crystal & symmetry & case & functional & remark & total magnetic moment per atom [μB/atom] \\
\hline
monoclinic Pt$_{2}$Fe$_{5}$Pd$_{3}$ & P2/m & - & TM & - & 1.64 \\
Mn2Rh3Bi & P-3m1 & - & hybrid DFT (HSE06) & - & 1.69 \\
AuCu3-type UPb3 & Pm-3m & - & DFT (PBEsol) & - & 0.00 \\
MnFe3PtNi3 & Cm & +2.4% shear strain between [010] and [001] & DFT (PBEsol) & not the ground state & 1.47 \\